Simulation summary

transition-state theory on RPBE//r²SCAN+rVV10 predicts that the reaction CH3* + H* → CH4(g) (recombinative desorption) at the two atoms of the upper terrace's last dimer (Si-CH3 and Si-H) on otherwise H-covered Si(001)-2×1 with rebonded SB steps (4.73 nm² cell) (remark: r2SCAN+rVV10 missed its lab check on barriers; a bare dimer is flat rather than buckled in some state) has a lg(k/s⁻¹) at 400 °C of -6.5, a lg(k/s⁻¹) at 600 °C of -1.9, a lg(k/s⁻¹) at 800 °C of 0.9 and a lg(k/s⁻¹) at 1000 °C of 2.9. transition-state theory on HSE06-D3(BJ)//r²SCAN+rVV10 with a CCSD(T) cluster correction gives the etch step (*O)SiF3 + HF(g) + NH3(g) → *OH + NH3(g) + SiF4(g) (HF breaking the last Si-O back bond, with NH3 as the proton's relay; once the site has reacted with 2 HF) on F-terminated α-cristobalite SiO2(101) (4.9 F nm⁻²) (supercell cross-section 1.63 nm²) (remark: r2SCAN+rVV10 missed its lab check on barriers; a barrierless path may exist; a higher saddle may lie on the way; the products lie above the transition state; the saddle covers only a later part of the step) a log10 of the first-order rate constant (s⁻¹) for crossing the barrier from the path's starting structure at 25 °C of 5.4, a log10 of the first-order rate constant (s⁻¹) for crossing the barrier from the path's starting structure at 250 °C of 8.7 and a log10 of the first-order rate constant (s⁻¹) for crossing the barrier from the path's starting structure at 600 °C of 10.4. transition-state theory on r²SCAN+rVV10 gives the ligand transfer O* + POCl3 → O-POCl2* + Cl*, which hands Cl to a top In atom (originally bonded to 5 O) on bare bixbyite-type In2O3(111) (1.78 nm^2 surface supercell) (remark: not checked against measurements; the ligand ends on another atom) a log k (k in s⁻¹) for barrier crossing from the initial state at 150 °C of 8.6, a log k (k in s⁻¹) for barrier crossing from the initial state at 250 °C of 9.3 and a log k (k in s⁻¹) for barrier crossing from the initial state at 350 °C of 9.8. transition-state theory on HSE06-D3(BJ)//r²SCAN+rVV10 predicts that the etch step (*N)SiCl3 + HCl(g) + H2O(g) → *NH + H2O(g) + SiCl4(g) (HCl breaking the last Si-N back bond, with H2O as the proton's relay; once the site has reacted with 2 HCl) on β-Si3N4(0001) with 6.0 Cl and 6.0 NH per nm² (1.50 nm² cell) (remark: r2SCAN+rVV10 missed its lab check on barriers; includes the strain of a crowded layer) has a log₁₀[k(25 °C)/s⁻¹] for reaction from the adsorbed complex of -14.2, a log₁₀[k(250 °C)/s⁻¹] for reaction from the adsorbed complex of -3.6 and a log₁₀[k(600 °C)/s⁻¹] for reaction from the adsorbed complex of 2.0. transition-state theory on r²SCAN+rVV10 gives the reaction O-H* + InCp → O-In* + CpH (first ligand exchange) on hydroxylated rutile SnO2(110) with 4.7 terminal and 4.7 bridging OH groups per nm² (periodic surface cell, 1.29 nm²) (remark: this method missed its lab check on barriers; a higher saddle may lie on the way; sensitive to the slab's thickness; the path was followed in a higher electronic state) a lg(k/s⁻¹), adsorbed state → TS, at 100 °C of 3.5, a lg(k/s⁻¹), adsorbed state → TS, at 200 °C of 5.8, a lg(k/s⁻¹), adsorbed state → TS, at 300 °C of 7.3 and a lg(k/s⁻¹), adsorbed state → TS, at 400 °C of 8.3. transition-state theory on rev-vdW-DF2//r²SCAN+rVV10 gives the reaction O-H* + ZnMe2 → O-ZnMe* + CH4 (first ligand exchange) on amorphous InGaZnO4 with a surface OH density of 6.9 nm⁻² (slab area 1.16 nm² per cell) (remark: r2SCAN+rVV10 missed its lab check on barriers; one patch of a glass that a learned potential made) a log10(kf/s⁻¹) at 300 °C starting from the adsorbed pre-reaction complex of 8.6 and a log10(kf/s⁻¹) at 400 °C starting from the adsorbed pre-reaction complex of 9.2. transition-state theory on rev-vdW-DF2//r²SCAN+rVV10 gives the reaction O-H* + AlMe2(OiPr) → O-AlMe(OiPr)* + CH4 (first ligand exchange) on Ge(100)-(2×1), with one OH and one H on each dimer, and every OH on the same side of the row (1.28 nm² cell) (remark: r2SCAN+rVV10 missed its lab check on barriers) a lg(k/s⁻¹), adsorbed state → TS, at 100 °C of 2.4, a lg(k/s⁻¹), adsorbed state → TS, at 200 °C of 4.7, a lg(k/s⁻¹), adsorbed state → TS, at 300 °C of 6.2 and a lg(k/s⁻¹), adsorbed state → TS, at 400 °C of 7.3. transition-state theory on HSE06-D3(BJ)//r²SCAN+rVV10 gives the reaction O-H* + O-TaCl4* → (O)2TaCl3* + HCl (later ligand exchange; following O-H* + TaCl5 → O-TaCl4* + HCl; the grafted Ta is bonded to one O and two OH of the surface) on hydroxylated (0001) surface of α-Al2O3 with a bridging OH density of 15.3 nm⁻² (periodic surface cell, 1.37 nm²) (remark: r2SCAN+rVV10 missed its lab check on barriers; a higher saddle may lie on the way; the products lie above the transition state) a lg(k/s⁻¹) at 100 °C of 5.6, a lg(k/s⁻¹) at 200 °C of 7.1, a lg(k/s⁻¹) at 300 °C of 8.1 and a lg(k/s⁻¹) at 400 °C of 8.9. transition-state theory on HSE06-D3(BJ)//r²SCAN+rVV10 gives the reaction H* + H* → H2(g) (recombinative desorption) at two bonded surface atoms (Ga-H and Sb-H) on otherwise clean GaSb(110) (1.58 nm² cell) (remark: r2SCAN+rVV10 missed its lab check on barriers) a lg(k/s⁻¹) at 400 °C of 4.4, a lg(k/s⁻¹) at 550 °C of 6.0 and a lg(k/s⁻¹) at 700 °C of 7.1.